Simulation summary

Q: What does DFT-PBEsol give for TaNbVSi6 (space group P2)?
A: The phonon-limited resistivity at 300 K is 37.3 μΩ cm.

Q: What does SCAN give for Cd3Se2Te (space group I-4m2)?
A: The formation energy is -0.62 eV per atom.

Q: What does HSE06+D3 give for AlCl3 (space group R-3) (at 3 GPa)?
A: The lowest optical phonon at the zone centre (negative if imaginary) is 127.4 cm⁻¹.

Task: estimate the PET-OMAD-S+D3(BJ) (machine-learned potential) result for Hf2ZrTiS8 (space group Pm).
Answer: formation energy -1.63 eV per atom

Q: What does MACE-MPA-0 (machine-learned potential) give for Zr₂MoCu (space group P4/mmm)?
A: The elastic constant C44 is 36.92 GPa, the Poisson's ratio (Hill average) is 0.333, the longitudinal speed of sound in a polycrystal is 4.760 km/s, the transverse speed of sound in a polycrystal is 2.381 km/s and the elastic Debye temperature is 302.4 K.

Q: What does DFT-HSE06 give for ordered Ge₀.₁₂₅Si₀.₈₇₅ (space group Cmm2)?
A: The theoretical band gap is 0.76 eV.

Q: What does DFT (LDA) give for Bi₄Se₃O₄ (space group Amm2)?
A: The theoretical smallest direct gap is 0.753 eV.

Task: estimate the DFT-PBEsol result for magnesium hexafluorostannate (MgSnF₆) (space group Fm3̄m) (remark: doubtful).
Answer: hole mass (harmonic mean over directions) 2.785 m_e

Task: estimate the r2SCAN+rVV10 result for Ba₂AgGa (space group R3m).
Answer: formation energy -0.31 eV per atom

Q: What does DFT-PBEsol give for Sc₂AsSe (space group P4/mmm)?
A: The phonon-limited resistivity at 300 K is 19.4 μΩ cm.

Task: estimate the DFT-PBEsol result for ordered CdS₀.₂₅Te₀.₇₅ (space group Amm2).
Answer: formation energy -0.40 eV per atom

Task: estimate the DFT-r2SCAN result for β-ZrSi (space group Cmcm) (+3% biaxial strain in the (010) plane).
Answer: density of states within about 0.2 eV of the Fermi level 0.317 states/eV per atom, energy relative to the unstrained cell 30.58 meV/atom and mean in-plane stress, positive in tension 8.640 GPa